r2SCAN-D4//ωB97X-D3(BJ) gives gaseous AsO2Cl (name: chlorodioxoarsenic) (remark: not checked against measurements) a vertical ionization energy of 11.64 eV, an adiabatic ionization energy of 11.39 eV, a vertical electron affinity of 1.40 eV, an adiabatic electron affinity of 3.09 eV and an anion vertical detachment energy of 3.98 eV.
r2SCAN+rVV10 gives one Kr atom in amorphous SiO2 of ordinary density, built by bond switching (at one cell's bottleneck, in a ring of 10 Si and 10 O atoms, centred 2.59 Å from the nearest atom of the undisturbed glass, closest contact Kr to O 2.85 Å, at the transition state) (remark: the glass is a bond-switching model) a Bader charge of Kr of 0.02 e, a largest displacement of an atom of the glass of 0.27 Å and a strain energy of the glass of 0.27 eV.
r2SCAN on r2SCAN+rVV10 geometries gives a C atom (bonded to 3 H and C; one of 8 alike) of gaseous tetraisopropoxotitanium (Ti(OiPr)4) (gas phase, single molecule) a Bader charge of C (ground state) of 0.03 e, a Bader charge of C (with the core hole, counting its charge) of -1.11 e and a range of the initial-state C 1s shifts over the like atoms (highest less lowest) of 0.27 eV.
PBE0-D3(BJ) on r2SCAN+rVV10 geometries gives one H2 molecule in amorphous SiO_x (x = 1.75) in a supercell of composition Si40O70 (bottleneck geometry for a single cell: centre to nearest atom of the empty glass 2.19 Å, ring composition 8 Si and 7 O, shortest guest–glass separation H···O 2.22 Å) (remark: not checked against measurements; the glass is a bond-switching model) a barrier to permeation (highest point of the easiest path through the glass, relative to the free gas) of 0.34 eV and a barrier to diffusion (highest point of the easiest path through the glass, relative to the lowest site) of 0.49 eV.
LAK on r2SCAN geometries predicts that a Zn atom (bonded to 4 O; 3.95 Å from the defect) at an O vacancy (charge 0; the missing O was bonded to 1 In and 2 Ga; nearest metals Ga at 1.5 Å, Ga at 1.6 Å, In at 2.3 Å, Zn at 3.1 Å and Ga at 3.4 Å) in a-InGaZnO (In:Ga:Zn = 1:1:2) (remark: such values missed their lab check; a learned potential made the glass) has a quadrupole coupling C_Q of ⁶⁷Zn of -26.1 MHz.
r2SCAN gives one boron atom captured by a single vacancy in cubic iridium [Fm-3m] (equilibrium vacancies, 1 bar B2H6 + 1 bar H2, compound formation excluded) (remark: not checked against measurements; beyond the dilute limit, so only a formal value) a log10 of the solubility in B atoms per host atom (800 °C) of -0.3.
scalar-relativistic ωB97M-V gives an isolated pair of neutral Rb and Sb atoms (lowest electronic state found, relative to the separate atoms) (remark: not checked against measurements) an interaction energy (0.7 Å apart) of 959.1 eV, an interaction energy (0.8 Å apart) of 582.7 eV, an interaction energy (0.9 Å apart) of 363.3 eV, an interaction energy (1 Å apart) of 236.0 eV, an interaction energy (1.1 Å apart) of 158.7 eV and an interaction energy (1.2 Å apart) of 109.0 eV.
r2SCAN gives tantalum incorporated on the gallium sublattice in CuAu-I Ga0.5Al0.5As (alloy with an ordered atomic arrangement) (remark: the spin is unsure) a unpaired electrons (charge +2) of 0.0, a unpaired electrons (charge +1) of 1, a unpaired electrons (charge 0) of 2, a local moment on the Ta atom (charge +1, in its PAW sphere) of 0.63 μB and a local moment on the Ta atom (charge 0, in its PAW sphere) of 1.19 μB.
HSE06 predicts that magnesium incorporated on the boron sublattice in cubic boron nitride [F-43m] (q = +1, spin state 2S = 2) (remark: rough, as its spin state depends on the k-points) has a distance from Mg to N (the nearest N) of 1.81 Å, a stretching force constant between Mg and N (the nearest N) of 21.5 eV/Å², a distance from Mg to N (the 2nd to 4th nearest N) of 1.85 Å and a stretching force constant between Mg and N (the 2nd to 4th nearest N) of 16.1 eV/Å².
r2SCAN+rVV10 predicts that RuCpEt(CO)2 adsorbed on Si0.5Ge0.5(100)-(2×1), with one H on each dimer atom (molecular adsorption, coverage 0.82 nm⁻²) (remark: not checked against measurements; one random arrangement of the alloy) has an adsorption energy (negative if bound) of -0.54 eV.
ωB97X-D3(BJ) gives the gas-phase silylation MoO2(acac)2 + Si2H6 → MoO2(SiH3)(acac) + SiH3OC(CH3)(CHC(CH3)(O)) (acac: acetylacetonate) (remark: a species has a lower, rearranged form) a reaction entropy at 298 K and 1 bar of 39.0 J/(mol K) and a zero-point contribution to the reaction enthalpy of 4.6 kJ/mol.
r2SCAN gives an isolated [100] nanowire with a diameter of 0.56 nm, made of tetragonal moly disilicide [I4/mmm] (6 atoms/cell, cell formula Mo2Si4, 300 K, I ∥ wire axis) (remark: not checked against measurements; partly reconstructed from the ideal cut; gapped, so only thermal carriers conduct and the value is very unsure) a ballistic conductance of 0.606 G₀, a ballistic conductance per cross-sectional area of 0.187 ×10¹⁵ S/m², a ratio to the bulk's ballistic conductance per area of 1.73 and a ratio to the bulk's conductivity (at the same constant relaxation time) of 1.05.
HSE06 ΔSCF on r2SCAN+rVV10 geometries gives an O atom (in C5HF6O2; bonded to C, and to Hf of the surface) of reacted hexafluoroacetylacetone (enol) (split into C5HF6O2 (on Hf) and H (on O)) on OH-terminated amorphous HfO2 (6.7 OH nm⁻²) (0.84 nm⁻² coverage) (remark: not checked against measurements; one small patch, and a learned potential made the glass; other products may be lower) a core-level O 1s binding-energy shift (relative to O bonded to C in gaseous Hhfac) of -2.56 eV.
DD-RSH-CAM predicts that aluminum incorporated on the titanium sublattice in rhombohedral lead zirconate titanate 50/50 [R3m] (remark: a lower state may be missing; a further charge may be stable; this method missed its lab check) has a highest stable charge of 1 e and a lowest stable charge of -1 e.
PBEsol on r2SCAN geometries gives ruthenium diffusion by exchange with a vacancy in cubic hafnium mononitride [Fm-3m] (N-site species + V_N pair, chemical-potential range cut off by elemental precipitation or spontaneous vacancies, stability against other compounds not imposed) (remark: the same calculation in r2SCAN missed its lab check; diffusion in real samples may be far faster) an activation energy of diffusion with equilibrium vacancies (Hf-rich) of 3.11 eV and an activation energy of diffusion with equilibrium vacancies (N-rich) of 5.00 eV.
HSE06 gives the chlorine interstitial in tetragonal hafnium orthosilicate [I41/amd] (remark: a lower state may be missing; the host's gap may be too narrow; this method missed its lab check) a transition level above valence band (+1/-1) of 2.65 eV and a transition level below conduction band (+1/-1) of 4.57 eV.
r2SCAN+rVV10 predicts that a two-dimensional GeSe monolayer with the SnS-type lattice (+2% armchair strain, transverse lattice parameter fixed, optimized from a polar starting geometry) (remark: not checked against measurements) has a 2D stress along the armchair axis (positive if tensile) of 0.32 N/m and a 2D stress along the zigzag axis (positive if tensile) of 0.39 N/m.
ωB97M-V//ωB97X-D3(BJ) predicts that the dissociation of gas-phase GaBr3(CO)⁺ into GaBr2(CO)⁺ and Br (remark: not checked against measurements) has a dissociation energy at 0 K of 0.86 eV.
optB88-vdW//rev-vdW-DF2 gives SiFN(CH3)2 adsorbate on IrSi(011) with Si termination, indexed with axes b < a < c (remark: the same calculation in rev-vdW-DF2 missed its lab check) a formation energy (against CH4(g), NH3(g), SiH4(g), HF(g) and H2(g)) of -2.16 eV.
r2SCAN gives an O atom (bonded to 3 Ga; to 3 Ga and 1 Zn without the defect; 2.89 Å from the defect) at an O vacancy holding one H (charge +1; as H on metal; the missing O was bonded to 1 In and 2 Ga; nearest metals Zn at 2.0 Å, In at 2.3 Å, Ga at 2.7 Å, Ga at 3.1 Å and Ga at 3.4 Å) in amorphous In-Ga-Zn oxide (In:Ga:Zn = 1:4:1) (remark: such values missed their lab check; a learned potential made the glass; includes a lasting rearrangement of the glass) a quadrupole coupling C_Q of ¹⁷O of 5.04 MHz and a field-gradient asymmetry η of 0.78.
r2SCAN+rVV10//rev-vdW-DF2 predicts that CH2NCCH(a) → CH2NCC(a) + H(a) on NiSi(111)-Ni/Si (remark: the same calculation in rev-vdW-DF2 missed its lab check; the surface itself rearranges; the barrier may be too low, as DFT didn't follow the whole path) has an activation barrier from the adsorbed reactant of 1.67 eV and an energy of the transition state relative to the gas-phase reactant of -2.57 eV.
LAK on r2SCAN geometries gives an O atom (bonded to 2 In and 1 Zn; 3.65 Å from the defect) at interstitial H (charge +1; as a hydroxyl; nearest metals In at 2.7 Å, In at 2.7 Å, In at 2.8 Å, In at 2.8 Å and In at 2.9 Å) in amorphous In-Ga-Zn oxide (In:Ga:Zn = 10:1:1) (remark: such values missed their lab check; a learned potential made the glass) a quadrupole coupling C_Q of ¹⁷O of 3.60 MHz.
scalar-relativistic MP2 predicts that a neutral Fe atom interacting with a neutral Nb atom in vacuum (lowest-energy state found, classical scattering from the repulsive branch, as a function of c.m. collision energy) (remark: not checked against measurements; less sure, as one determinant describes the pair poorly; far from CCSD(T), as second order isn't enough) has a momentum-transfer cross section (at 100 eV) of 3.46 Å², a momentum-transfer cross section (at 300 eV) of 2.31 Å², a momentum-transfer cross section (at 1000 eV) of 1.35 Å² and a momentum-transfer cross section (at 3000 eV) of 0.708 Å².
r2SCAN+rVV10 with PBEsol's Born charges and ε∞ predicts that perovskite-phase SrTiO3 with La occupying 2 of the Sr sites and Al occupying 2 of the Ti sites in 8 formula units (one quasi-random cell, stress-free, space group Amm2, pseudocubic axes a ≤ b ≤ c, single domain at 0 K and fixed strain) (remark: this method missed its lab check; functionals disagree on whether it's polar; omits the quantum motion that keeps real SrTiO3 non-polar) has a permittivity between fields of ±1 MV/cm (along a) of 125, a polarization induced by 1 MV/cm (along a) of 11.01 μC/cm² and an energy density stored at 1 MV/cm (along a) of 4.00 J/cm³.